r2SCAN on r2SCAN+rVV10 geometries run on hydroxylated (001) surface of anatase TiO2 with 4.7 terminal OH groups per nm², surface O atom (bonded to 2 Ti, and to Ti of the adsorbate; 0.8 Å below the adsorbate-free surface's top heavy atom) beside intact adsorbed TiCl4, coverage = 0.78/nm2 (remark: the real surface's full reconstruction is left out; a bond of the surface opens) finished: Bader charge of O (ground state) = -1.13 e, Bader charge of O (with the core hole, counting its charge) = -0.73 e
HSE06 run on ordered Mg0.75Cd0.25Te (P-43m, #215), Si_i, ordered alloy, elemental reference states for all atomic chemical potentials (remark: a lower state may be missing; not checked against measurements) finished: formation energy with Fermi level at valence band top (charge -2) = 8.56 eV
LAK on r2SCAN geometries run on a-GaZnO (Ga:Zn = 2:1), Zn atom (neighbours O at 1.90, 2.00, 2.02 and 2.09 Å; nearest metal Zn at 2.80 Å; 4.15 Å from the defect) at an O vacancy holding two H (charge +1; as H2; the missing O was bonded to 2 Ga and 2 Zn; nearest metals Ga at 2.2 Å, Ga at 2.3 Å, Zn at 2.3 Å, Zn at 2.4 Å and Zn at 3.4 Å) (remark: a learned potential made the glass; this form is never the stable one in HSE06) finished: net s spin on the atom (in its PAW sphere) = 0.002 electrons, net p spin on the atom (in its PAW sphere) = 0.001 electrons, net d spin on the atom (in its PAW sphere) = 0.001 electrons
PBEsol ΔSCF on r2SCAN geometries run on O-enriched TiN(001)/monoclinic ZrO2(010)/TiN(001) heterostructure (O excess of 5.5 nm⁻²), N atom (bonded to 6 Ti at 2.04 to 2.26 Å; 2.0 Å from the defect's centre; 4.3 Å into the electrode from the electrode's other outer plane) at interstitial H (3.3 Å into the electrode from the electrode's outer plane) in a stack (remark: atoms' shifts narrowly missed their lab check; one small model of the interface; a lower structure may be missing) finished: core-level N 1s binding-energy shift (relative to the same atom without the defect) = -0.15 eV, initial-state part of the N 1s shift (relative to the same atom without the defect) = -0.06 eV, final-state (screening) part of the N 1s shift (relative to the same atom without the defect) = -0.09 eV
harmonic transition-state theory on optB88-vdW//rev-vdW-DF2 run on O-transfer step from adsorbed IrO2 to the Ir(100) surface, IrO2* → IrO* + O* (remark: the same calculation in rev-vdW-DF2 missed its lab check on barriers) finished: log10 of the forward rate constant in s⁻¹ (200 °C) = 8.8, log10 of the forward rate constant in s⁻¹ (300 °C) = 9.5, log10 of the forward rate constant in s⁻¹ (400 °C) = 10.0, log10 of the backward rate constant in s⁻¹ (300 °C, per site at unit coverages) = 2.8
RPBE//rev-vdW-DF2 run on BH2OC(CH3)(CHC(CH3)(O))* → BH2* + acac* on Mo(321), acac: acetylacetonate (remark: a lower, chelated state may have been missed) finished: activation barrier from the adsorbed reactant = 0.50 eV
binary-encounter-Bethe (BEB) theory on G0W0 levels//ωB97X-D3(BJ) run on gaseous Ni(CO)3(PF3), name: tricarbonyl(trifluorophosphine)nickel (remark: not checked against measurements) finished: electron-impact ionization rate coefficient (Maxwellian electrons, kT = 2 eV) = 3.3e-16 m³/s, electron-impact ionization rate coefficient (Maxwellian electrons, kT = 3 eV) = 2.3e-15 m³/s, electron-impact ionization rate coefficient (Maxwellian electrons, kT = 5 eV) = 1.6e-14 m³/s, electron-impact ionization rate coefficient (Maxwellian electrons, kT = 10 eV) = 9.3e-14 m³/s
optB88-vdW//rev-vdW-DF2 run on the reaction Ni(CH2CHCH2)2(g) → Ni(s) + 2 C2H2(g) + 2 CH3(g) (remark: this method missed its lab check, putting depositions too far uphill) finished: electronic reaction energy = 6.42 eV, reaction free energy with each gas at 1 bar (200 °C) = 3.71 eV, reaction free energy with each gas at 1 bar (300 °C) = 3.22 eV, reaction free energy with each gas at 1 bar (400 °C) = 2.73 eV
PBEsol run on amorphous InGaZnO4 surface carrying 6.9 × 10¹⁴ OH/cm², band of the symmetric N-C stretch of CH2 bonded to C and N (mixed with the C-C stretch of CH3 bonded to C; rock of CH3 bonded to C; the higher in wavenumber of 2 such; one mode per cell) at the reacting site before the step O-SiH2(NEt2)* + H2O → O-SiH2(OH)* + HNEt2 (earlier: SiH2(NEt2)2 binds at O-H and loses NEt2 as HNEt2), A_cell = 1.2 nm² (remark: one small patch, and a learned potential made the glass) finished: mean length of the stretching bonds = 1.470 Å
HSE06 run on alpha-quartz SiO2 (P3221), C on Si's site next to Ga on Si's site, in its lowest form at each charge (remark: its two charges lie on unlike sites or axes; not checked against measurements) finished: transition level above valence band (0/-1) = 2.25 eV, pressure coefficient of the transition level's height above the valence band (0/-1) = -129 meV/GPa, pressure coefficient of the transition level's depth below the conduction band (0/-1) = 234 meV/GPa
r2SCAN ΔSCF on r2SCAN+rVV10 geometries run on (111) face of TiN with NH filling all positions of the missing next nitrogen layer, surface Ti atom (bonded to 3 N, and to 2 F of the adsorbate; 0.9 Å above the adsorbate-free surface's top heavy atom) beside reacted SF6 (split into F4S (with no bond to the surface) and 2 × F (on Ti)), coverage = 1.08/nm2 (remark: its lab check passed, but had no case like this; an idealized termination; its calibration, in a metal, may not carry over; other products may be lower) finished: core-level Ti 2p3/2 binding energy (from the Fermi level, calibrated to one measured line) = 456.21 eV
HISS run on beta-Si3N4 (P6_3/m, #176), Tc_Si, spin magnetic moments of 2 and 1 μB in charge states +1 and 0, respectively (remark: such barriers missed their lab check, and real ones can be far lower) finished: classical capture barrier from the configuration-coordinate curves (hole capture at charge 0) = 0.72 eV, Marcus capture barrier (hole capture at charge 0) = 0.67 eV
PW6B95-D3(BJ)//ωB97X-D3(BJ) run on intermediate of the gas-phase reaction Ru(EtCp)(dmpd) + Si(NH2)4 → Ru(EtCp)(NH2) + Si(NH2)3(CH(C(CH2)(CH3))2), singlet, with both the old and the new bonds; second reactant: a molecular model of an amino group; surface modeled: silicon nitride; dmpd: 2,4-dimethylpentadienyl (remark: not checked against measurements) finished: enthalpy at 298 K relative to the separated reactants = 106.6 kJ/mol
HSE06-D3(BJ)//r2SCAN+rVV10 run on fluorinated wurtzite ZnO (0001) surface carrying 5.6 bridging F atoms per nm², etch step *ZnF + *O + HF(g) + HF(g) → *ZnF-F + *O-H + HF(g), where F is shared with Zn and Zn (HF splitting its H-F bond over ZnF and O, with a second HF as the proton's relay), reactant geometry around one O of the site: r(O-Zn) = 1.95, 2.01, 2.04, 2.05 Å, in-plane cell area 1.08 nm² (remark: not checked against measurements; the polar slab has an unscreened field) finished: reaction energy (from the separated reactants to the separated products) = -0.82 eV
r2SCAN run on In-Ga-Zn oxide (amorphous, 3:1:2 metal atomic ratio), Zn atom (bonded to 4 O; 3.23 Å from the defect) at an O vacancy (charge +2; the missing O was bonded to 3 In; nearest metals In at 2.5 Å, In at 2.6 Å, In at 3.0 Å, Zn at 3.2 Å and Zn at 3.4 Å) (remark: not checked against measurements; a learned potential made the glass; without the cell's charged background, about 0.2 eV higher per unit of positive charge; with the core hole its sign may differ) finished: initial-state Zn 1s binding-energy shift (relative to its element's mean in the defect-free film) = 0.42 eV, initial-state Zn 1s binding-energy shift (relative to the same atom without the defect) = 0.13 eV
rev-vdW-DF2//r2SCAN+rVV10 run on sixfold-coordinated site on ScF3(100), ligand transfer F* + SiCl2(CH3)2 → Cl* + SiFCl(CH3)2, which hands Cl to a top Sc atom (originally bonded to 6 F), A = 1.62 nm² per surface cell (remark: r2SCAN+rVV10 missed its lab check on barriers; a lower path may exist; other bonds change too; the barrier may be largely the molecule's release from another site; the saddle covers only part of the step) finished: activation barrier (from the adsorbed state) = 0.43 eV, transition-state energy (relative to the separated reactants) = -0.37 eV, reverse barrier (from the adsorbed products) = 0.68 eV
PW6B95-D3(BJ)//ωB97X-D3(BJ) run on protolytic elimination of HCl from CoCl2 + CH3OH to form Co(CH3O)Cl in the gas phase (remark: the same calculation in ωB97M-V missed its lab check on transition metals' reaction enthalpies) finished: reaction enthalpy at 298 K = 59.8 kJ/mol
PBE0-D3(BJ)//ωB97X-D3(BJ) run on oxidative addition reaction PtCl2(CO) + Cl2 → PtCl4(CO) in the gas phase (remark: the same calculation in ωB97M-V missed its lab check on transition metals' reaction enthalpies) finished: reaction enthalpy at 298 K = -47.1 kJ/mol
HSE06 on r2SCAN geometries run on a-GaZnO (Ga:Zn = 5:1), O atom (bonded to 2 Ga and 1 Zn; to 3 Ga without the defect; 3.93 Å from the defect) at interstitial H (charge -1; as H on metal; nearest metals Zn at 1.7 Å, Ga at 1.7 Å, Zn at 2.5 Å, Ga at 2.9 Å and Ga at 3.1 Å) (remark: such values missed their lab check; a learned potential made the glass; usually not the lowest form at this charge; the sign means little, as η is near 1) finished: quadrupole coupling C_Q of ¹⁷O = -3.83 MHz
HSE06 on r2SCAN geometries run on In-Ga-Zn oxide (amorphous, 2:1:3 metal atomic ratio), O atom (bonded to 1 In and 2 Zn; 2.86 Å from the defect) at interstitial H (charge +1; as a hydroxyl; nearest metals Zn at 2.4 Å, In at 2.7 Å, In at 2.7 Å, Zn at 2.9 Å and Zn at 3.0 Å) (remark: such values missed their lab check; a learned potential made the glass) finished: quadrupole coupling C_Q of ¹⁷O = 5.32 MHz
rev-vdW-DF2 run on gaseous GaC9H24N5, the monomer of Ga2(C5H12N3)2(NMe2)4 (C5H12N3 has SMILES CN(C)C(=[N-])N(C)C), from the crystal with space group P-1, 2 formula units per primitive cell, hypothetical packing copied from the Al analogue, an ordered model of a disordered crystal finished: dipole moment = 2.50 D
HSE06 run on diamond cubic Si (Fd-3m, #227), Bi_Si–Si_i center, spin state with total moment 0 μB for defect charge +1 and 1 μB for defect charge 0, metastable form of the defect at charge 0 (remark: such values missed their lab check) finished: relaxation energy (charge +1, from the geometry of charge 0) = 0.07 eV, Huang Rhys factor (charge +1, from the geometry of charge 0) = 3.6, effective phonon energy (charge +1, along the +1/0 configuration coordinate) = 19 meV, relaxation energy (charge 0, from the geometry of charge +1) = 0.06 eV, Huang Rhys factor (charge 0, from the geometry of charge +1) = 3.4, effective phonon energy (charge 0, along the +1/0 configuration coordinate) = 19 meV
r2SCAN run on rutile SnO2, N_O, spin magnetic moments of 0 and 1 μB in charge states +5 and +4, respectively (remark: it has rearranged away from the named sites; the same atoms are lower as another defect; an unsure charge correction; one charge would lose its carrier to a band; this method missed its lab check) finished: transition level above valence band (+5/+4) = -0.56 eV, transition level below conduction band (+5/+4) = 2.34 eV
r2SCAN run on O vacancy near the SiO2/4H-SiC interface on the polar basal-plane faces, 3.1 Å into the amorphous SiO2 from interface 1, the Si face, (0001), of 4H-SiC against SiO2, total charge 0, reaction: Si-Si + NH3 → Si-NH2 + H-Si (remark: one path at one site in one model; the bonds that change differ from those named; an end point may not be fully relaxed; not checked against measurements) finished: energy of the transition state relative to the neutral site alone and NH3 in the gas = 1.77 eV
r2SCAN-D4//rev-vdW-DF2 run on solid Pb(C11H21Si2)2 (C11H21Si2 has SMILES C[Si](C)(C)c1cc[c-]([Si](C)(C)C)c1), molecular crystal, space group P21/c, 4 formula units per primitive cell (remark: the same calculation in rev-vdW-DF2 missed its lab check on differences between like compounds) finished: static sublimation energy (no vibrations) = 132.7 kJ/mol, sublimation enthalpy at 298 K (estimated as the static energy minus 2RT) = 127.7 kJ/mol, D4 dispersion part of the static sublimation energy = 95.0 kJ/mol
HSE06 on r2SCAN geometries run on amorphous In-Ga-Zn oxide (In:Ga:Zn = 1:4:1), Ga atom (bonded to 5 O at 1.86 to 2.04 Å) (the lower in coupling of 2 such), defect-free, quenched sample 4 (remark: such values missed their lab check; a learned potential made the glass) finished: quadrupole coupling C_Q of ⁷¹Ga = -21.0 MHz
r2SCAN+rVV10 run on a free-standing (001) film of 6 cation layers cut from tetragonal (P42/nmc) HfO2, indexed on a 3.6 × 3.6 × 5.2 Å cell, with 2 H2O taken up on each face per 25 Å² cell (remark: not checked against measurements; the film left that phase as it relaxed, and what it became depends on the search; sensitive to the arrangement of H; the k-mesh can miss a band edge) finished: ionisation energy (mean of both faces) = 6.53 eV, electron affinity (mean of both faces) = 1.75 eV
DD-PBE0 on HSE06 geometries run on monoclinic ZrO2 (P2_1/c, #14), Os_Zr, charge +1, spin 3/2, about C1 symmetry, nucleus: Zr with 7 O at 2.04 to 2.25 Å, 3.22 Å from the atom with the most spin (remark: hardly checked against measurements for such a metal; the isotropic part is numerically unsure by about 3 MHz; the isotropic part lacks core polarization) finished: isotropic ⁹¹Zr hyperfine coupling a = -7.67 MHz
HSE06 on r2SCAN+rVV10 geometries run on Ti-substituted Hf0.5Zr0.5O2 with the tetragonal P42/nmc structure and an Ti cation fraction of 12.5%, polar-phase (111) in-plane lattice, ε_∥ = +2%, this phase in its lowest-energy epitaxial orientation, single quasirandom Hf14Zr14Ti4O64 supercell (remark: the same calculation in r2SCAN+rVV10 missed its lab check; the tetragonal cell is distorted, and is tetragonal only on average) finished: energy relative to the polar Pca21 film = 4.9 meV per formula unit
r2SCAN + one-dimensional multiphonon theory with HSE06 coupling run on zircon-type HfSiO4, Zn_Hf, spin magnetic moments of 1 and 0 μB in charge states +1 and 0, respectively (remark: the same atoms are lower as another defect; the spin is unsure; one charge would lose its carrier to a band; such values missed their lab check badly, and real capture can be far faster) finished: direct multiphonon capture cross-section at 300 K (hole capture at charge 0) = 1.7e-17 cm²
r2SCAN-D4/SMD//B3LYP-D4 run on reaction of the OH⁻ anion with SiF3–NHSi(CH3)3 (model compound for SiCN) that cleaves the Si–N linkage in water, 3 additional explicit waters, etchant concentration 1 mol/L, associative mechanism, alternative to the lowest-energy path located (remark: this method missed its lab check; ωB97M-V's Si-N barriers are far below those from measured etch rates) finished: Gibbs energy barrier at 25 °C (largest rise from the reactants or any minimum reached first) = 47.6 kJ/mol
r2SCAN+rVV10 run on polar orthorhombic HfO2 (space group Pca2_1) with 6.25% of the cations replaced by Y and 6.25% by P, fully relaxed, one Hf28Y2P2O64 SQS, uniform switching through the tetragonal P4_2/nmc structure (remark: not checked against measurements; the tetragonal structure is distorted) finished: energy of the reversed state relative to the start, with the dopants left in place = -14.3 meV per formula unit, spontaneous polarization (half the charge switched along c) = 39.6 μC/cm²